(110)-oriented Cu2CdSiS2Te2 surface in Fmm2, 8.6 Å thick film by PET-OMat-S (machine-learned potential) -> surface energy γ 0.42 J/m^2
(110)-oriented ZrPtPdIn surface in F-43m, 4.6 Å thick film by PET-OMAD-S (machine-learned potential) -> surface energy γ 1.29 J/m^2
(10-10)-oriented Y2ScGa6 surface in P6/mmm, 12.7 Å thick film by MACE-MPA-0 (machine-learned potential) -> surface energy γ 1.16 J/m^2
(110)-oriented ordered CoIn0.2Al0.8 surface in P4/mmm, 6.0 Å thick film by SevenNet-0 (machine-learned potential) -> surface energy γ 1.90 J/m^2
(010)-oriented Ti3Ru surface in Cmcm, 4.4 Å thick film by SevenNet-0 (machine-learned potential) -> surface energy γ 1.48 J/m^2
(110)-oriented ScHfRuCo surface in F-43m, 8.9 Å thick film by HISS+SOC (remark: doubtful: it includes the strain energy of another functional's geometry) -> surface energy γ 2.51 J/m^2
Ba2Sr3Pd in Immm, (100) surface, 4.4 Å film by hybrid DFT (HSE06) (remark: doubtful: it includes the strain energy of another functional's geometry) -> surface energy γ 0.44 J/m^2
(10-10)-oriented HfRhGe surface in P-62m, 5.7 Å thick film by DFT (PBEsol) -> surface energy γ 2.53 J/m^2
(100)-oriented CoPTe surface in Pca21, 8.7 Å thick film by SevenNet-0 (machine-learned potential) -> surface energy γ 0.38 J/m^2
(0001)-oriented VRh3 surface in P63/mmc, 10.7 Å thick film by r2SCAN+rVV10 -> surface energy γ 2.90 J/m^2
(10-10)-oriented YAlSi surface in P-62m, 12.1 Å thick film by DFT (PBEsol) -> surface energy γ 1.39 J/m^2
BaCuAs in I41md, (110) surface, 4.7 Å film by DFT (r2SCAN) -> surface energy γ 0.61 J/m^2